monoclinic Li1 N6 Na2 O2 Sc1 (Cm)
functional: r²SCANh
computed min. direct gap: 4.77 eV
mass per unit volume: 2.50 g/cm³
energy relative to competing phases: 73 meV atom⁻¹

triclinic Br6 Nb2 Ti1 (P-1)
functional: r²SCAN+D4
volume: 26.1 Å³ per atom